DFT results

According to r2SCAN+rVV10//rev-vdW-DF2, the reaction SiH2Cl* → SiH2* + Cl* on Si-terminated tetragonal MoSi2(112) (remark: the same calculation in rev-vdW-DF2 missed its lab check; the saddle is mainly another motion than the bond's breaking) has an activation barrier from the adsorbed reactant of 0.79 eV.